- α-Mg₃Bi₂: DFT (r2SCAN) formation energy per atom -0.32 eV/atom; vs lab value: formation enthalpy -36.5 kcal/mol, or -0.317 eV/atom